Calculated properties

GaAgCa₂F₈ (No. 65) by DFT-r2SCAN → average volume per atom 14.6 Å^3/atom
In₅Pt₂Sr (No. 71) by DFT-r2SCAN → mean Sr Bader volume 21.0 Å^3, mean Pt Bader volume 27.5 Å^3, mean In Bader volume 22.6 Å^3
Sn₂CoY (No. 71) by DFT-r2SCAN → mean Bader charge on yttrium atoms 1.64 e, mean Bader charge on cobalt atoms -0.73 e, mean Bader charge on tin atoms -0.45 e
YbCuSi (P63/mmc) by DFT-r2SCAN → small-sphere absorption in water over the 400–700 nm range 40 μm²/μm³, small-sphere absorption in water over the 700–1350 nm range 3.7 μm²/μm³
Pu₃Cs₂S₆ (No. 12) by r2SCAN+rVV10 → total spin moment M_spin with spin–orbit coupling (SOC) 13.56 μB per formula unit
NpAgRbSe₃ (No. 63), 237Np Mössbauer spectrum by r2SCAN+rVV10 → Np IS vs. NpAl₂ 4 mm/s
ZnPdRh₂Sc₄ (No. 166) by DFT-r2SCAN → average volume per atom 17.3 Å^3/atom
IrF₄ (No. 19) by DFT-r2SCAN → ⟨μ_spin(Ir)⟩ including induced moments 1 Bohr magnetons
Y₂La (No. 164) by DFT-r2SCAN (remark: metallic, and in good metals electrons carry most of the heat) → bulk/shear modulus ratio 1.58, vl 3.49 km/s, shear sound velocity 2.05 km/s, vm 2.27 km/s, Debye characteristic temperature 207 K, lower limit of lattice thermal conductivity 0.39 W/mK
Ga₂RuLa₆ (No. 189) by DFT-r2SCAN → 450 nm reflectance 62 %, 550 nm reflectance 60 %, 633 nm reflectance 57 %, 650 nm reflectance 56 %
Sn₂TlLiI₆ (No. 146) by r2SCAN+rVV10 → I 5p electron count per atom (filled states) 5.3, centroid of the occupied I 5p PDOS (E_VBM = 0) -2.43 eV
LaMg2NbN4 (Pmn21) by DFT-r2SCAN → calculated band gap 2.84 eV
Sn₂Rb₃I₅Br₂ (No. 139), 119Sn Mössbauer spectrum by r2SCAN+rVV10 → Sn Mössbauer shift δ (w.r.t. CaSnO₃ or SnO₂) 3.88 mm/s, Sn quadrupole splitting 0.09 mm/s, electric field gradient (EFG) Vzz at tin nuclei -1.10 ×10²¹ V/m², EFG asymmetry (Sn) 0.00
Y2(CO3)2(C2O4)·2H2O (Cmcm) by r2SCAN+rVV10 → Y 4d electron count per atom (filled states) 1.1, centroid of the occupied Y 4d PDOS (E_VBM = 0) -3.45 eV, H 1s electron count per atom (filled states) 0.4, centroid of the occupied H 1s PDOS (E_VBM = 0) -6.94 eV, C 2p electron count per atom (filled states) 1.6, centroid of the occupied C 2p PDOS (E_VBM = 0) -5.72 eV
TlH₃S₂ (No. 2) by r2SCAN+rVV10 → minimum H–S interatomic distance 1.35 Å, minimum Tl–S interatomic distance 2.95 Å
CdPrCsSe₃ (No. 63) by DFT-HSE06 (remark: 4f levels left out) → calculated band gap 2.95 eV